An O atom (neighbours Ga at 1.87 Å (which has 4 O), Zn at 1.97 Å (3 O), In at 2.17 Å (5 O), Zn at 2.34 Å (3 O); 2.69 Å from the defect) at interstitial H (charge -1; as H on metal; nearest metals Zn at 1.6 Å, Zn at 1.8 Å, Zn at 3.3 Å, Ga at 3.4 Å and Ga at 3.7 Å) in amorphous InGaZnO4 with a low mass density of 5.24 g cm⁻³ was studied in r2SCAN ΔSCF (remark: not checked against measurements; a learned potential made the glass; usually not the lowest form at this charge; without the cell's charged background, about 0.2 eV higher per unit of positive charge), where its core-level O 1s binding-energy shift (relative to its element's mean in the defect-free film) equals -0.41 eV.